Relaxed structures from a DFT study of an O dangling bond (backed by one Hf) near the interface of amorphous HfO2 on monolayer WS2

They can include metastable forms and reference structures, such as a clean host or a free molecule. Learned potentials proposed many of the starting structures, and made any amorphous part.

A reaction's end (H8Hf46O96S32W16), relaxed in r2SCAN+rVV10:
198
Lattice="12.6808 0 0 0 10.9819 0 0 0 19.6542" pbc="T T T"
S 1.382 1.416 1.519
S 4.534 1.419 1.524
S 7.703 1.415 1.498
S 10.897 1.423 1.523
S 9.314 4.143 1.508
S 12.486 4.147 1.514
S 2.957 4.158 1.545
S 6.118 4.155 1.504
S 1.387 6.902 1.506
S 4.521 6.926 1.538
S 7.706 6.905 1.492
S 10.894 6.888 1.476
S 2.974 9.665 1.515
S 6.121 9.663 1.532
S 9.306 9.674 1.502
S 12.495 9.658 1.476
W 9.298 5.988 3.048
W 10.907 8.728 3.027
W 2.957 0.503 3.094
W 6.126 0.506 3.086
W 9.294 0.51 3.066
W 12.477 0.487 3.071
W 1.376 3.238 3.102
W 4.548 3.245 3.092
W 7.714 3.247 3.059
W 10.897 3.25 3.088
W 2.959 5.992 3.096
W 6.127 5.994 3.062
W 12.48 5.988 3.062
W 1.385 8.733 3.061
W 4.546 8.746 3.096
W 7.71 8.734 3.061
S 1.353 1.396 4.644
S 7.712 1.426 4.639
S 10.874 1.403 4.644
S 6.144 4.174 4.625
S 9.295 4.169 4.63
S 1.372 6.91 4.642
S 4.559 6.907 4.648
S 7.716 6.905 4.623
S 10.876 6.906 4.595
S 9.318 9.627 4.578
S 12.478 9.624 4.604
S 4.545 1.416 4.66
S 2.973 4.163 4.669
S 12.473 4.178 4.651
S 2.951 9.648 4.654
S 6.144 9.654 4.654
H 9.081 10.114 6.683
H 11.299 7.332 6.991
O 2.533 1.9 7.149
H 9.043 3.308 7.17
O 11.95 10.619 7.294
O 12.159 2.551 7.389
O 12.173 7.431 7.39
O 9.199 10.764 7.385
O 3.378 6.788 7.459
Hf 10.811 1.169 7.607
O 5.452 3.644 7.573
H 5.964 4.528 7.57
O 1.683 4.799 7.655
O 4.297 9.718 7.85
O 9.005 2.745 7.962
O 1.89 9.726 8.04
O 5.813 5.971 8.066
Hf 3.816 4.99 8.196
Hf 3.114 0.438 8.327
O 5.186 1.005 8.31
Hf 1.224 2.861 8.268
O 11.062 4.937 8.428
O 7.511 8.874 8.468
Hf 12.632 9.219 8.457
Hf 0.153 5.782 8.608
Hf 6.658 2.404 8.725
Hf 3.208 8.195 8.739
Hf 5.946 10.094 8.923
Hf 7.005 6.909 9.245
O 1.25 7.495 9.158
O 7.515 0.581 9.269
O 1.171 1.169 9.333
O 3.164 3.326 9.425
O 8.987 6.349 9.384
O 10.673 8.762 9.39
Hf 9.072 9.991 9.41
O 10.502 0.641 9.484
O 7.42 4.301 9.548
Hf 9.573 4.348 9.623
O 5.241 8.118 9.688
O 0.769 4.201 10.03
O 3.566 5.757 10.036
O 3.192 0.092 10.334
O 0.408 9.684 10.4
O 12.131 6.484 10.462
O 5.931 2.464 10.553
O 11.138 3.167 10.593
Hf 10.13 7.293 10.913
O 3.014 8.251 10.923
O 8.422 8.518 10.861
O 5.82 10.545 10.861
O 8.555 2.605 10.993
O 6.48 6.207 11.111
Hf 1.17 0.488 11.207
Hf 0.819 7.878 11.246
Hf 10.316 1.536 11.333
Hf 2.723 4.034 11.257
O 8.873 10.889 11.334
O 10.186 5.291 11.388
Hf 4.56 6.86 11.432
Hf 7.113 1.034 11.501
Hf 6.762 4.141 11.544
Hf 12.15 4.665 11.658
Hf 4.028 10.099 11.874
O 1.458 5.576 11.967
O 1.779 2.316 12.053
O 4.759 4.464 12.127
O 11.551 8.221 12.118
O 12.047 0.755 12.239
O 5.272 8.543 12.51
O 2.072 10.26 12.542
Hf 8.234 9.276 12.777
O 6.781 2.456 13.046
O 8.122 4.669 13.03
O 9.225 7.37 13.001
O 4.52 0.538 13.106
O 1.41 7.916 13.113
O 9.774 1.688 13.305
O 3.703 6.61 13.292
O 7.163 10.894 13.262
O 12.289 3.579 13.372
O 9.928 9.814 13.544
O 2.724 4.062 13.62
O 12.14 6.143 13.67
Hf 1.737 6.086 14.032
Hf 1.316 2.607 14.137
Hf 11.014 7.94 14.066
Hf 11.154 0.358 14.167
O 5.975 5.973 14.208
Hf 8.499 3.02 14.285
Hf 4.561 4.508 14.424
Hf 8.02 6.276 14.406
Hf 5.047 7.813 14.398
O 7.189 8.318 14.446
Hf 1.583 9.47 14.429
Hf 5.853 0.877 14.487
O 12.217 9.581 14.583
O 1.693 0.561 14.693
O 3.533 9.102 14.887
O 4.753 2.538 15.106
Hf 11.526 4.783 15.198
O 9.963 6.18 15.152
O 0.899 4.56 15.333
O 12.418 1.775 15.36
O 1.365 7.534 15.44
O 7.499 1.799 15.546
O 10.152 3.274 15.467
O 7.791 4.527 15.522
O 3.345 5.725 15.553
O 5.691 10.252 15.682
O 10.154 0.545 15.836
O 9.877 8.72 15.91
O 2.254 2.621 16.11
O 11.956 6.557 16.437
O 5.221 7.776 16.428
O 7.826 6.919 16.503
O 5.269 4.504 16.617
Hf 7.081 8.887 16.641
Hf 1.271 0.742 16.736
O 1.619 9.687 16.689
Hf 3.873 9.515 16.895
Hf 11.202 2.097 17.054
Hf 4.22 2.501 17.088
Hf 10.135 7.116 17.127
O 11.799 4.095 17.181
O 8.056 10.536 17.198
O 3.333 0.551 17.302
Hf 1.209 4.003 17.304
Hf 7.175 5.067 17.344
Hf 0.799 7.736 17.29
O 12.05 0.139 17.428
Hf 10.236 10.189 17.384
Hf 7.733 1.569 17.511
Hf 3.783 5.99 17.486
O 5.782 1.581 17.897
O 1.593 5.93 17.9
O 3.039 7.919 17.85
O 0.537 2.233 18.027
O 11.561 8.474 17.965
O 3.228 4.002 18.087
O 9.729 1.288 18.219
O 7.813 3.443 18.172
O 5.634 9.456 18.179
O 9.148 5.664 18.256
O 8.896 8.505 18.278
H 5.827 10.334 18.543
O 5.659 6.072 18.554
H 9.526 4.871 18.655
H 5.826 6.879 19.056
H 8.765 8.308 19.21

A reaction's end (H8Hf46O96S32W16), relaxed in r2SCAN+rVV10:
198
Lattice="12.6808 0 0 0 10.9819 0 0 0 19.6542" pbc="T T T"
S 1.37 1.379 1.531
S 4.517 1.384 1.536
S 7.686 1.379 1.503
S 10.885 1.384 1.527
S 6.1 4.122 1.516
S 9.297 4.107 1.509
S 12.476 4.112 1.518
S 1.376 6.865 1.515
S 4.51 6.884 1.549
S 7.688 6.868 1.495
S 10.883 6.854 1.48
S 2.96 9.628 1.525
S 6.105 9.626 1.538
S 9.293 9.636 1.509
S 12.482 9.623 1.487
S 2.943 4.12 1.555
W 9.284 5.954 3.048
W 10.894 8.691 3.035
W 2.942 0.466 3.106
W 6.112 0.469 3.093
W 9.278 0.474 3.068
W 12.464 0.452 3.082
W 1.362 3.202 3.111
W 4.534 3.209 3.105
W 7.698 3.212 3.065
W 10.881 3.216 3.087
W 2.946 5.955 3.107
W 6.116 5.957 3.078
W 12.465 5.952 3.068
W 1.37 8.697 3.071
W 4.532 8.707 3.105
W 7.697 8.696 3.064
S 7.699 1.39 4.643
S 10.855 1.372 4.64
S 6.132 4.133 4.645
S 9.282 4.137 4.631
S 7.712 6.872 4.625
S 10.86 6.867 4.6
S 9.303 9.591 4.585
S 12.463 9.589 4.615
S 1.339 1.361 4.66
S 4.532 1.378 4.671
S 2.955 4.125 4.679
S 12.455 4.142 4.654
S 1.357 6.873 4.651
S 4.545 6.87 4.661
S 2.939 9.608 4.662
S 6.133 9.615 4.66
H 9.003 10.103 6.703
H 11.217 7.437 7.02
O 2.47 2.042 7.24
H 8.996 3.412 7.174
O 12.037 2.578 7.347
O 11.871 10.658 7.281
H 6.272 5.43 7.437
O 12.105 7.514 7.391
O 9.121 10.789 7.369
Hf 10.699 1.197 7.567
O 1.57 4.766 7.624
O 6.684 6.304 7.561
O 3.618 6.625 7.635
O 5.306 3.878 7.795
O 4.287 9.793 7.834
O 8.92 2.814 7.938
O 1.885 9.778 7.982
Hf 3.078 0.523 8.336
O 5.147 1.095 8.275
Hf 3.573 4.732 8.28
Hf 1.019 2.856 8.355
O 10.992 4.984 8.364
Hf 12.631 9.289 8.428
O 7.542 8.971 8.494
Hf 0.083 5.822 8.586
Hf 6.566 2.594 8.673
Hf 3.235 8.218 8.655
Hf 5.956 10.206 8.865
O 1.278 7.511 9.079
O 7.476 0.679 9.266
O 1.016 1.115 9.313
Hf 7.178 7.035 9.276
O 9.091 6.432 9.44
O 10.679 8.846 9.43
Hf 9.073 10.057 9.426
O 10.446 0.719 9.463
O 2.962 3.199 9.591
O 7.446 4.413 9.574
Hf 9.581 4.4 9.631
O 5.273 8.082 9.593
O 0.579 4.26 9.925
O 3.678 5.561 10.163
O 3.145 0.184 10.339
O 0.423 9.701 10.381
O 5.923 2.545 10.538
O 12.162 6.546 10.463
O 11.101 3.192 10.597
O 3.037 8.29 10.789
O 5.767 10.571 10.798
O 8.416 8.539 10.869
O 8.535 2.66 11.026
Hf 10.187 7.353 10.962
O 6.481 6.23 11.116
Hf 1.144 0.526 11.21
Hf 0.86 7.931 11.199
Hf 10.287 1.572 11.343
Hf 4.596 6.965 11.325
O 8.852 10.931 11.335
Hf 7.079 1.071 11.446
Hf 2.91 4.003 11.449
O 10.229 5.338 11.402
Hf 6.821 4.169 11.573
Hf 12.174 4.677 11.655
Hf 4.014 10.185 11.876
O 1.494 5.45 11.979
O 1.768 2.311 12.107
O 12.022 0.765 12.225
O 11.616 8.265 12.151
O 4.856 4.275 12.287
O 5.223 8.603 12.505
O 2.053 10.248 12.513
Hf 8.24 9.301 12.783
O 9.261 7.398 13.011
O 4.519 0.63 13.07
O 6.835 2.446 13.058
O 8.176 4.688 13.053
O 1.492 7.894 13.059
O 3.74 6.563 13.17
O 7.117 10.884 13.204
O 9.787 1.704 13.323
O 12.287 3.585 13.388
O 9.935 9.836 13.547
O 2.768 4.035 13.694
O 12.176 6.158 13.668
Hf 1.777 6.082 14.011
Hf 11.043 7.946 14.085
Hf 11.162 0.368 14.166
Hf 1.315 2.604 14.161
O 6.009 5.965 14.214
Hf 8.519 3.029 14.303
Hf 8.043 6.295 14.414
Hf 5.019 7.764 14.358
O 7.177 8.327 14.419
Hf 1.595 9.461 14.407
Hf 5.881 0.9 14.47
Hf 4.626 4.48 14.46
O 12.236 9.592 14.582
O 1.703 0.554 14.69
O 3.55 9.112 14.861
O 4.776 2.518 15.152
Hf 11.552 4.789 15.19
O 9.983 6.178 15.155
O 0.929 4.573 15.343
O 12.43 1.773 15.373
O 1.367 7.542 15.403
O 10.171 3.281 15.485
O 7.8 4.539 15.534
O 3.425 5.829 15.5
O 7.51 1.802 15.559
O 5.701 10.308 15.692
O 10.166 0.551 15.84
O 9.902 8.723 15.904
O 2.258 2.609 16.13
O 11.974 6.573 16.417
O 5.238 7.806 16.389
O 7.842 6.939 16.498
O 5.28 4.515 16.624
Hf 7.078 8.903 16.613
Hf 1.273 0.735 16.74
O 1.635 9.685 16.669
Hf 3.891 9.524 16.872
Hf 11.209 2.106 17.063
Hf 4.226 2.479 17.119
Hf 10.156 7.121 17.129
O 11.816 4.108 17.182
O 8.066 10.539 17.195
O 3.335 0.546 17.321
Hf 1.218 4.001 17.313
Hf 0.817 7.744 17.267
O 12.059 0.138 17.435
Hf 7.19 5.082 17.352
Hf 10.245 10.193 17.384
Hf 7.736 1.571 17.527
Hf 3.798 6.004 17.468
O 3.06 7.928 17.829
O 5.791 1.587 17.944
O 1.615 5.94 17.871
O 0.537 2.231 18.036
O 11.587 8.473 17.96
O 3.241 4.016 18.076
O 9.735 1.293 18.223
O 7.82 3.452 18.172
O 5.646 9.444 18.168
O 9.161 5.671 18.255
O 8.931 8.514 18.276
O 5.666 6.111 18.539
H 5.841 10.312 18.555
H 9.537 4.879 18.656
H 5.827 6.927 19.029
H 8.807 8.335 19.213

A reaction's end (H8Hf46O96S32W16), relaxed in r2SCAN+rVV10:
198
Lattice="12.6808 0 0 0 10.9819 0 0 0 19.6542" pbc="T T T"
S 1.376 1.386 1.526
S 4.525 1.391 1.532
S 7.692 1.387 1.5
S 10.891 1.391 1.523
S 2.95 4.126 1.55
S 6.107 4.127 1.512
S 9.303 4.114 1.506
S 12.481 4.119 1.514
S 1.382 6.872 1.51
S 4.517 6.891 1.545
S 7.695 6.874 1.492
S 10.888 6.861 1.476
S 2.966 9.637 1.519
S 6.113 9.634 1.533
S 9.3 9.643 1.505
S 12.488 9.63 1.482
W 9.291 5.961 3.045
W 10.9 8.698 3.031
W 2.948 0.474 3.101
W 6.118 0.477 3.09
W 9.285 0.481 3.065
W 12.47 0.459 3.077
W 1.368 3.209 3.106
W 4.541 3.217 3.102
W 7.703 3.219 3.063
W 10.887 3.223 3.083
W 2.95 5.96 3.101
W 6.124 5.961 3.073
W 12.471 5.959 3.064
W 1.377 8.704 3.065
W 4.539 8.717 3.098
W 7.704 8.702 3.06
S 7.705 1.397 4.639
S 10.861 1.378 4.637
S 6.137 4.141 4.646
S 9.289 4.143 4.628
S 12.461 4.149 4.65
S 1.363 6.88 4.646
S 4.55 6.878 4.648
S 7.718 6.877 4.622
S 10.867 6.875 4.596
S 9.309 9.598 4.581
S 12.469 9.597 4.611
S 1.346 1.369 4.654
S 4.538 1.386 4.667
S 2.961 4.132 4.674
S 2.945 9.616 4.656
S 6.139 9.622 4.656
H 8.993 10.117 6.7
H 11.212 7.433 7.03
O 2.467 2.025 7.241
H 9.002 3.414 7.167
O 12.046 2.581 7.342
H 5.642 6.539 7.278
O 11.875 10.658 7.285
O 12.103 7.509 7.391
O 9.125 10.803 7.364
Hf 10.706 1.203 7.566
O 1.588 4.765 7.626
O 6.553 6.412 7.589
O 3.713 6.622 7.634
O 5.24 3.785 7.792
O 4.289 9.77 7.835
O 8.931 2.818 7.933
O 1.888 9.76 7.982
Hf 3.08 0.508 8.333
O 5.139 1.071 8.284
Hf 3.585 4.709 8.29
Hf 1.026 2.847 8.357
O 10.99 4.979 8.352
Hf 12.631 9.283 8.425
O 7.542 8.996 8.497
Hf 0.084 5.81 8.578
Hf 6.554 2.609 8.663
Hf 3.241 8.207 8.664
Hf 5.952 10.21 8.876
O 1.293 7.488 9.067
O 7.472 0.684 9.27
O 1.007 1.106 9.314
Hf 7.18 7.059 9.298
O 9.086 6.435 9.404
O 10.674 8.85 9.424
Hf 9.069 10.07 9.42
O 10.446 0.728 9.461
O 2.951 3.191 9.602
O 7.443 4.414 9.567
Hf 9.575 4.397 9.616
O 5.275 8.089 9.617
O 0.571 4.258 9.922
O 3.675 5.558 10.168
O 3.139 0.17 10.337
O 12.158 6.546 10.448
O 0.426 9.685 10.378
O 5.919 2.549 10.537
O 11.094 3.195 10.595
O 3.033 8.28 10.793
O 5.765 10.575 10.811
Hf 10.183 7.356 10.945
O 8.402 8.531 10.859
O 8.533 2.663 11.03
O 6.479 6.227 11.13
Hf 1.139 0.517 11.21
Hf 0.862 7.915 11.195
Hf 10.283 1.574 11.343
Hf 4.594 6.952 11.338
O 8.851 10.928 11.334
Hf 7.077 1.076 11.441
O 10.218 5.345 11.384
Hf 2.904 4.001 11.454
Hf 6.819 4.168 11.569
Hf 12.164 4.678 11.65
Hf 4.011 10.18 11.879
O 1.486 5.453 11.975
O 1.764 2.302 12.107
O 11.607 8.256 12.141
O 12.016 0.759 12.222
O 4.85 4.281 12.289
O 5.22 8.6 12.509
O 2.049 10.242 12.514
Hf 8.23 9.298 12.777
O 9.25 7.396 13.003
O 4.506 0.623 13.079
O 6.827 2.446 13.057
O 8.173 4.686 13.052
O 1.478 7.889 13.059
O 3.731 6.565 13.179
O 7.114 10.886 13.202
O 9.782 1.701 13.323
O 12.28 3.583 13.38
O 9.926 9.832 13.542
O 2.759 4.032 13.692
O 12.166 6.154 13.664
Hf 1.767 6.078 14.012
Hf 11.031 7.943 14.075
Hf 11.153 0.363 14.164
Hf 1.306 2.599 14.158
O 6 5.965 14.218
Hf 8.512 3.027 14.302
Hf 8.035 6.293 14.41
Hf 5.015 7.766 14.364
O 7.172 8.326 14.419
Hf 1.586 9.456 14.406
Hf 5.875 0.896 14.469
Hf 4.618 4.478 14.461
O 12.227 9.586 14.576
O 1.692 0.549 14.689
O 3.54 9.106 14.864
O 4.77 2.517 15.151
Hf 11.543 4.786 15.189
O 9.976 6.178 15.15
O 0.919 4.568 15.34
O 12.42 1.771 15.368
O 1.359 7.537 15.404
O 10.163 3.28 15.484
O 7.792 4.537 15.532
O 3.411 5.818 15.505
O 7.503 1.8 15.558
O 5.694 10.301 15.688
O 10.158 0.547 15.837
O 9.895 8.722 15.902
O 2.25 2.605 16.127
O 11.966 6.566 16.419
O 5.231 7.803 16.393
O 7.836 6.937 16.496
O 5.273 4.511 16.625
Hf 7.072 8.901 16.614
Hf 1.265 0.731 16.738
O 1.626 9.68 16.669
Hf 3.882 9.519 16.873
Hf 11.202 2.102 17.06
Hf 4.219 2.475 17.116
Hf 10.148 7.119 17.125
O 11.809 4.103 17.181
O 8.059 10.537 17.195
O 3.327 0.542 17.32
Hf 1.211 3.996 17.311
Hf 7.184 5.08 17.35
Hf 0.808 7.738 17.267
O 12.051 0.135 17.431
Hf 10.238 10.19 17.382
Hf 7.73 1.569 17.526
Hf 3.79 5.998 17.47
O 3.051 7.923 17.83
O 5.784 1.582 17.941
O 1.607 5.934 17.873
O 0.53 2.227 18.034
O 11.58 8.47 17.958
O 3.233 4.009 18.076
O 9.728 1.291 18.221
O 7.812 3.45 18.171
O 5.638 9.447 18.168
O 9.155 5.668 18.252
O 8.924 8.511 18.275
O 5.66 6.107 18.539
H 5.831 10.318 18.548
H 9.532 4.876 18.652
H 5.82 6.923 19.028
H 8.801 8.329 19.212

A reaction's end (H8Hf46O96S32W16), relaxed in HSE06+D3(BJ):
198
Lattice="12.6808 0 0 0 10.9819 0 0 0 19.6542" pbc="T T T"
S 1.305 1.371 1.539
S 4.46 1.375 1.541
S 7.631 1.372 1.523
S 10.821 1.378 1.549
S 6.045 4.114 1.529
S 9.237 4.105 1.53
S 12.409 4.106 1.532
S 1.311 6.858 1.523
S 7.632 6.863 1.515
S 10.819 6.85 1.505
S 2.897 9.621 1.53
S 6.047 9.617 1.547
S 9.228 9.627 1.537
S 12.414 9.618 1.504
S 2.881 4.111 1.556
S 4.454 6.875 1.553
W 10.832 8.686 3.046
W 12.405 0.447 3.084
W 2.881 0.459 3.097
W 6.051 0.461 3.089
W 9.218 0.467 3.078
W 1.301 3.196 3.103
W 4.472 3.202 3.095
W 7.638 3.205 3.07
W 10.82 3.211 3.092
W 2.885 5.947 3.093
W 6.055 5.949 3.077
W 9.223 5.949 3.059
W 12.405 5.946 3.069
W 1.308 8.691 3.065
W 4.47 8.7 3.096
W 7.633 8.688 3.071
S 1.287 1.358 4.642
S 4.469 1.372 4.647
S 7.634 1.382 4.632
S 10.8 1.367 4.631
S 6.064 4.124 4.629
S 9.22 4.13 4.625
S 12.4 4.135 4.639
S 1.301 6.867 4.629
S 4.478 6.862 4.638
S 7.645 6.863 4.618
S 10.804 6.862 4.597
S 2.877 9.602 4.638
S 6.063 9.608 4.644
S 9.237 9.584 4.583
S 12.407 9.585 4.604
S 2.893 4.119 4.651
H 9.025 10.113 6.696
H 11.256 7.439 6.973
O 2.472 2.04 7.239
H 9.002 3.412 7.16
O 11.875 10.663 7.277
O 12.042 2.578 7.35
O 12.126 7.523 7.372
O 9.134 10.788 7.369
H 6.286 5.437 7.464
Hf 10.708 1.201 7.565
O 1.584 4.773 7.634
O 6.714 6.3 7.573
O 3.62 6.628 7.664
O 5.314 3.893 7.819
O 4.29 9.805 7.841
O 8.934 2.82 7.922
O 1.889 9.787 7.974
Hf 3.078 0.529 8.335
O 5.155 1.102 8.276
Hf 3.582 4.739 8.308
Hf 1.028 2.866 8.35
O 10.991 5.015 8.354
Hf 12.636 9.295 8.42
O 7.546 8.987 8.505
Hf 0.088 5.831 8.584
Hf 3.234 8.235 8.648
Hf 6.572 2.602 8.682
Hf 5.961 10.223 8.864
O 1.273 7.53 9.076
O 7.481 0.683 9.27
O 1.041 1.128 9.316
Hf 7.189 7.056 9.279
O 10.689 8.845 9.424
Hf 9.086 10.06 9.425
O 10.45 0.722 9.46
O 9.089 6.434 9.454
O 2.95 3.217 9.605
O 7.475 4.386 9.586
Hf 9.601 4.411 9.624
O 5.283 8.09 9.588
O 0.544 4.264 9.899
O 3.706 5.542 10.196
O 3.156 0.183 10.34
O 0.43 9.716 10.372
O 5.941 2.545 10.548
O 12.189 6.552 10.469
O 11.092 3.198 10.605
O 3.046 8.29 10.769
O 5.778 10.57 10.797
O 8.441 8.542 10.874
Hf 10.207 7.354 10.957
O 8.541 2.646 11.051
O 6.48 6.221 11.098
Hf 1.164 0.532 11.208
Hf 0.869 7.955 11.194
Hf 10.294 1.572 11.345
Hf 4.608 6.983 11.313
O 8.865 10.929 11.334
O 10.253 5.347 11.393
Hf 7.092 1.069 11.45
Hf 2.959 3.989 11.482
Hf 6.846 4.161 11.582
Hf 12.193 4.675 11.65
Hf 4.032 10.2 11.88
O 1.514 5.404 11.986
O 1.799 2.302 12.119
O 11.633 8.265 12.144
O 12.038 0.774 12.217
O 4.894 4.24 12.319
O 5.212 8.603 12.51
O 2.067 10.241 12.503
Hf 8.269 9.303 12.785
O 9.281 7.404 13.014
O 1.522 7.881 13.045
O 4.551 0.642 13.064
O 6.865 2.435 13.069
O 8.193 4.688 13.064
O 3.769 6.54 13.158
O 7.132 10.875 13.198
O 9.812 1.704 13.324
O 12.315 3.59 13.386
O 9.96 9.837 13.546
O 2.796 4.027 13.707
O 12.2 6.161 13.676
Hf 1.796 6.074 14.003
Hf 11.062 7.953 14.075
Hf 11.189 0.37 14.157
Hf 1.334 2.604 14.161
O 6.035 5.966 14.222
Hf 8.548 3.031 14.307
Hf 8.068 6.299 14.425
Hf 5.03 7.75 14.353
O 7.192 8.324 14.413
Hf 1.616 9.451 14.399
Hf 5.91 0.908 14.465
Hf 4.652 4.482 14.468
O 12.263 9.596 14.553
O 1.716 0.544 14.688
O 3.569 9.104 14.856
O 4.804 2.516 15.164
Hf 11.581 4.793 15.194
O 10.015 6.193 15.158
O 0.955 4.563 15.341
O 12.454 1.768 15.366
O 1.365 7.539 15.39
O 10.201 3.287 15.476
O 7.832 4.549 15.541
O 3.451 5.842 15.492
O 7.537 1.803 15.561
O 5.719 10.313 15.686
O 10.2 0.548 15.832
O 9.972 8.717 15.902
O 2.278 2.596 16.127
O 5.25 7.817 16.383
O 12.004 6.531 16.459
O 7.862 6.957 16.507
O 5.301 4.524 16.622
Hf 7.072 8.916 16.603
Hf 1.298 0.727 16.733
O 1.661 9.675 16.658
Hf 3.902 9.512 16.866
Hf 11.239 2.094 17.054
Hf 4.247 2.461 17.122
Hf 10.197 7.125 17.138
O 11.847 4.081 17.176
O 8.092 10.527 17.188
O 3.353 0.539 17.321
Hf 1.242 3.986 17.31
Hf 0.849 7.726 17.264
O 12.085 0.137 17.432
Hf 7.216 5.085 17.355
Hf 10.279 10.19 17.371
Hf 7.761 1.565 17.527
Hf 3.817 5.99 17.466
O 3.074 7.916 17.823
O 5.816 1.578 17.944
O 1.654 5.922 17.87
O 0.568 2.217 18.029
O 11.644 8.464 17.954
O 3.265 4 18.066
O 9.756 1.287 18.209
O 7.831 3.447 18.162
O 5.655 9.464 18.16
O 9.184 5.669 18.251
O 9.018 8.528 18.293
O 5.678 6.094 18.545
H 5.837 10.341 18.519
H 9.554 4.88 18.653
H 5.839 6.872 19.082
H 8.923 8.403 19.238

A reaction's end (H8Hf46O96S32W16), relaxed in HSE06+D3(BJ):
198
Lattice="12.6808 0 0 0 10.9819 0 0 0 19.6542" pbc="T T T"
S 1.322 1.389 1.53
S 4.48 1.391 1.532
S 7.651 1.388 1.519
S 10.838 1.397 1.544
S 2.899 4.13 1.548
S 6.066 4.129 1.518
S 9.258 4.123 1.529
S 12.425 4.124 1.529
S 1.327 6.876 1.518
S 4.468 6.898 1.546
S 7.655 6.882 1.515
S 10.835 6.866 1.503
S 2.915 9.638 1.524
S 6.067 9.634 1.544
S 9.245 9.645 1.533
S 12.432 9.633 1.498
W 10.85 8.703 3.042
W 2.9 0.477 3.088
W 6.07 0.479 3.084
W 9.238 0.485 3.076
W 12.422 0.463 3.075
W 1.319 3.213 3.095
W 4.491 3.218 3.084
W 7.657 3.221 3.064
W 10.84 3.227 3.092
W 2.902 5.965 3.087
W 6.07 5.967 3.063
W 9.242 5.964 3.061
W 12.424 5.963 3.066
W 1.327 8.708 3.061
W 4.487 8.72 3.091
W 7.65 8.707 3.071
S 1.304 1.373 4.629
S 4.487 1.391 4.639
S 7.652 1.4 4.629
S 10.824 1.381 4.633
S 2.915 4.136 4.643
S 6.082 4.146 4.611
S 9.238 4.142 4.624
S 12.422 4.152 4.636
S 1.321 6.884 4.625
S 4.497 6.879 4.628
S 7.654 6.877 4.618
S 10.825 6.881 4.595
S 2.895 9.624 4.635
S 6.079 9.629 4.641
S 9.256 9.602 4.578
S 12.426 9.602 4.597
H 9.109 10.121 6.676
H 11.344 7.336 6.956
O 2.531 1.897 7.146
H 9.048 3.312 7.157
O 11.961 10.622 7.295
O 12.17 2.548 7.398
O 12.198 7.439 7.382
O 9.217 10.762 7.382
O 3.389 6.79 7.484
Hf 10.826 1.169 7.604
O 5.468 3.658 7.581
H 5.972 4.538 7.588
O 1.695 4.802 7.66
O 9.017 2.757 7.949
O 4.306 9.73 7.856
O 1.901 9.735 8.038
O 5.827 5.972 8.079
Hf 3.829 4.999 8.214
Hf 3.121 0.446 8.326
O 5.2 1.012 8.307
Hf 1.239 2.869 8.268
O 11.076 4.958 8.433
O 7.52 8.885 8.48
Hf 12.645 9.225 8.46
Hf 0.168 5.793 8.609
Hf 6.668 2.412 8.728
Hf 3.215 8.214 8.74
Hf 5.956 10.109 8.922
Hf 7.012 6.919 9.247
O 1.257 7.509 9.159
O 7.524 0.586 9.267
O 1.2 1.181 9.338
O 3.17 3.338 9.428
O 8.989 6.355 9.392
O 10.687 8.767 9.387
Hf 9.087 9.996 9.409
O 10.509 0.647 9.479
O 7.443 4.291 9.555
Hf 9.591 4.361 9.622
O 5.252 8.124 9.686
O 0.777 4.208 10.031
O 3.581 5.745 10.062
O 3.207 0.089 10.332
O 0.427 9.691 10.401
O 12.154 6.49 10.463
O 5.952 2.468 10.556
O 11.14 3.178 10.595
Hf 10.152 7.3 10.908
O 3.031 8.255 10.912
O 8.455 8.529 10.868
O 5.837 10.546 10.857
O 8.567 2.603 11.004
O 6.482 6.205 11.103
Hf 1.193 0.495 11.208
Hf 0.837 7.885 11.249
Hf 10.327 1.543 11.33
Hf 2.741 4.041 11.267
O 8.886 10.897 11.33
O 10.207 5.303 11.382
Hf 4.574 6.876 11.43
Hf 7.127 1.038 11.501
Hf 6.78 4.141 11.551
Hf 12.167 4.671 11.653
Hf 4.048 10.116 11.877
O 1.469 5.576 11.973
O 1.8 2.32 12.059
O 4.785 4.45 12.145
O 11.573 8.217 12.113
O 12.063 0.768 12.227
O 5.266 8.549 12.514
O 2.098 10.27 12.542
Hf 8.266 9.289 12.78
O 6.812 2.457 13.047
O 8.134 4.679 13.038
O 9.246 7.385 13.007
O 4.559 0.558 13.09
O 1.445 7.922 13.108
O 9.802 1.701 13.301
O 3.731 6.602 13.292
O 7.184 10.897 13.257
O 12.318 3.6 13.369
O 9.957 9.826 13.539
O 2.739 4.074 13.618
O 12.166 6.161 13.692
Hf 1.752 6.094 14.032
Hf 1.335 2.62 14.136
Hf 11.034 7.958 14.059
Hf 11.184 0.372 14.155
O 5.998 5.985 14.218
Hf 8.527 3.034 14.284
Hf 4.576 4.527 14.418
Hf 8.044 6.289 14.416
Hf 5.066 7.818 14.397
O 7.206 8.326 14.443
Hf 1.605 9.475 14.427
Hf 5.881 0.895 14.478
O 12.243 9.597 14.555
O 1.706 0.565 14.693
O 3.552 9.103 14.888
O 4.777 2.551 15.104
Hf 11.552 4.8 15.209
O 9.993 6.206 15.16
O 0.921 4.562 15.335
O 12.442 1.785 15.351
O 1.356 7.545 15.436
O 7.524 1.814 15.541
O 10.18 3.292 15.455
O 7.825 4.546 15.527
O 3.362 5.74 15.552
O 5.71 10.266 15.672
O 10.188 0.555 15.825
O 9.944 8.726 15.906
O 2.275 2.624 16.106
O 5.236 7.8 16.429
O 11.98 6.528 16.49
O 7.844 6.944 16.51
O 5.287 4.52 16.613
Hf 7.079 8.91 16.639
Hf 1.299 0.748 16.731
O 1.645 9.693 16.684
Hf 3.885 9.517 16.892
Hf 11.232 2.096 17.044
Hf 4.244 2.504 17.082
Hf 10.168 7.132 17.138
O 11.828 4.079 17.178
O 8.082 10.543 17.181
O 3.352 0.558 17.297
Hf 1.231 4.002 17.302
Hf 7.197 5.08 17.344
Hf 0.826 7.732 17.294
O 12.075 0.15 17.423
Hf 10.267 10.2 17.368
Hf 7.757 1.579 17.505
Hf 3.798 5.987 17.487
O 3.052 7.92 17.846
O 5.806 1.585 17.889
O 1.628 5.926 17.904
O 0.569 2.231 18.021
O 11.602 8.481 17.965
O 3.25 4 18.078
O 9.749 1.294 18.202
O 7.825 3.451 18.163
O 5.644 9.503 18.172
O 9.165 5.675 18.256
O 8.954 8.533 18.281
H 5.819 10.399 18.489
O 5.67 6.06 18.56
H 9.537 4.886 18.656
H 5.837 6.815 19.127
H 8.844 8.405 19.224
